At the GAM level, the (001) face of monoclinic Ca4IrZn (C2/c) (t_film = 11.0 Å) (remark: doubtful: it includes the strain energy of another functional's geometry) shows a surface energy γ of 0.8 J/m². At the MEAM (force field) level, the (110) surface of FeCoNi3 (I4mm) (3.5 Å film) shows a surface energy γ of 2.0 J/m². According to AM05, the (010) face of orthorhombic Co2PtNi4 (Imm2) (t_film = 7.0 Å) (remark: doubtful: it includes the strain energy of another functional's geometry) has a surface energy γ of 2.9 J/m². At the PET-MAD-S 1.6 (machine-learned potential) level, the (001) face of orthorhombic ScCu2Si (Cmcm) (t_film = 12.6 Å) shows a surface energy γ of 1.9 J/m².